Crystal & Symmetry & System & expt. & Theory & Computed direct band gap [eV] \\
\hline
antifluorite dimagnesium stannide & Fm$\bar{3}$m, #225 & at 6 gigapascals & Mg2Sn (Fm-3m) at ambient pressure: smallest direct gap = 1.2 eV & PBE0 & 3.259 \\